1. C12H14N2O2 [P-1, No. 2]: r2SCAN+rVV10 shifted to the HSE06 gap Abbe number 8.4
2. LaPtCuIn5 [Imm2, No. 44]: DFT (r2SCAN) field gradient Vzz (Pt) 2.60 ×10²¹ V/m², field gradient's asymmetry (Pt) 0.82
3. VPt2Zn [P4/mmm, No. 123]: DFT (r2SCAN) field gradient's asymmetry (V) 0.05, field gradient Vzz (Pt) 10.3 ×10²¹ V/m², field gradient's asymmetry (Pt) 0.51
4. VCoPdPt [I-4m2, No. 119]: r2SCAN + spin-orbit coupling magnetic anisotropy constant -1.60 MJ/m³, magnetic anisotropy energy -0.27 meV per magnetic atom
5. orthorhombic CoP: r2SCAN + spin-orbit coupling orbital moments (spins along b, Co) 0.003 μB, orbital moments (spins along c, Co) 0.003 μB
6. Cu2ZnSnTe2Se2 [Fmm2, No. 42]: r2SCAN+rVV10 rms displacement at 298 K (Se, a) 0.103 Å, rms displacement at 298 K (Se, b) 0.109 Å, rms displacement at 298 K (Se, c) 0.104 Å
7. Ba2Si3O8 [P21/c, No. 14], Ba interstitial, in the growth limit that most favours this defect: r2SCAN with HSE06 band edges (remark: further charges may be stable) formation energy with Fermi level in mid gap 1.47 eV
8. As2Te2S [P-1, No. 2]: GW (G0W0@r2SCAN) theoretical least direct gap 1.07 eV, theoretical band gap with spin-orbit coupling 0.87 eV, theoretical least direct gap with spin-orbit coupling 1.05 eV
9. Cr4O3F9 [P1]: r2SCAN+U shifted to the HSE06 gap direct absorption at 589 nm 29 per μm, efficiency of an ideal solar cell 0.5 μm thick by direct absorption 24.0 %
10. Sc2Pd2Au [P4/mbm, No. 127], 197Au Mössbauer spectrum: DFT (r2SCAN) quadrupole splitting (Au) 3.06 mm/s, field gradient Vzz (Au) 28.9 ×10²¹ V/m², field gradient's asymmetry (Au) 0.00
11. Ni7SnP2 [I4/mmm, No. 139]: DFT (r2SCAN) elastic constant (C11) 295 GPa, elastic constant (C12) 148 GPa, elastic constant (C13) 138 GPa, elastic constant (C33) 303 GPa, elastic constant (C44) 88.8 GPa, elastic constant (C66) 44.4 GPa
12. Bi2Te3 on BiTeCl: r2SCAN+rVV10 with HSE06 band edges (remark: unreliable, as it has next to no gap) electron barrier from the lower sheet into the upper 0.652 eV
13. ZrGeTe4 (010) on a Pb2ZrTiO6 (100) [perovskite (110)] substrate: r2SCAN+rVV10 with HSE06 band edges valence offset (film less substrate) 0.88 eV, conduction offset (film less substrate) -1.63 eV
14. Y3Au3Sb4 [I-43d, No. 220], Y on the Au site: hybrid DFT (HSE06) transition level above valence band (+2/+1) 0.46 eV, transition level below conduction band (+2/+1) 0.51 eV, transition level above valence band (+1/0) 0.90 eV, transition level below conduction band (+1/0) 0.07 eV
15. Mn2WAl [Fm-3m, No. 225]: DFT (r2SCAN) lowest plasmon 18.17 eV
16. TaMnRuPt [Pmmm]: r2SCAN + spin-orbit coupling orbital moments (spins along b, Ta) -0.045 μB, orbital moments (spins along b, Mn) 0.017 μB, orbital moments (spins along b, Ru) 0.005 μB, orbital moments (spins along c, Ta) -0.057 μB, orbital moments (spins along c, Mn) -0.005 μB
17. Co5Ni [P-62m, No. 189]: r2SCAN + spin-orbit coupling magnetic anisotropy constant -0.47 MJ/m³, magnetic anisotropy energy -0.031 meV per magnetic atom
18. a-GeTeSe (atomic ratio Ge:Te:Se = 6:83:11): r2SCAN with HSE06's shift theoretical Tauc gap 0.751 eV
19. AgVBr4 [C2/c, No. 15]: r2SCAN+U+rVV10 shifted to the HSE06 gap direct absorption at 589 nm 6.5 per μm
20. La2AuZn3Ge4 [P-4m2, No. 115]: DFT (r2SCAN) field gradient Vzz (Au) -10.3 ×10²¹ V/m², field gradient's asymmetry (Au) 0.00
21. CsLiMoO4 [F-43m], electrons: HSE06 + spin-orbit coupling highest power factor over relaxation time (300 K) 18 ×10¹⁰ W/(m K² s), highest power factor over relaxation time (600 K) 31 ×10¹⁰ W/(m K² s), highest power factor over relaxation time (900 K) 34 ×10¹⁰ W/(m K² s)
22. Tl2CeNp2S6 [C2/m, No. 12]: r2SCAN+rVV10 sizes of spin moments (with spin-orbit coupling, Ce) 0.63 μB, sizes of spin moments (with spin-orbit coupling, Np) 3.27 μB, net spin moment (with spin-orbit coupling) 7.72 μB per formula unit
23. RbFe2AuBr8 [P-1, No. 2]: r2SCAN+U+rVV10 electron effective mass 19.00 electron masses
24. YCuSnSe2S [Cmcm]: HSE06 + spin-orbit coupling undoped conductivity over relaxation time (900 K) 6.5e-05 ×10¹⁸ per Ω m s
25. Zr5Ti4Ir4 [I4/m, No. 87]: DFT (r2SCAN) field gradient Vzz (Ir) 16.5 ×10²¹ V/m², field gradient's asymmetry (Ir) 0.49
26. Hf3Mn2Ru [Cmmm, No. 65]: r2SCAN + spin-orbit coupling orbital moments (spins along c, Ru) -0.002 μB, orbital moments (spins along a, Ru) -0.002 μB
27. Y2Fe3Ir [P63/mmc, No. 194]: r2SCAN + spin-orbit coupling orbital moments (spins along c, Y) -0.029 μB, orbital moments (spins along c, Fe) 0.051 μB, orbital moments (spins along c, Ir) 0.086 μB, orbital moments (spins along a, Y) -0.009 μB, orbital moments (spins along a, Fe) 0.084 μB, orbital moments (spins along a, Ir) 0.047 μB
28. NaCo2F6 [C2/m, No. 12]: r2SCAN+U shifted to the HSE06 gap direct absorption at 589 nm 0.044 per μm, efficiency of an ideal solar cell 0.5 μm thick by direct absorption 1.8 %
29. YSc2N3 [P-3m1], interstitial N: r2SCAN with HSE06 band edges (remark: further charges may be stable) transition level below conduction band (0/-1) 0.09 eV
30. La2Rh [P-3m1, No. 164]: r2SCAN+rVV10 magnetic moment 0.00 μB per atom
31. V4GaAsN2 [P-6m2, No. 187]: DFT (r2SCAN) Curie temperature 149 K
32. TaNiPt [Ama2]: DFT (r2SCAN) field gradient Vzz (Pt) -17.7 ×10²¹ V/m², field gradient's asymmetry (Pt) 0.05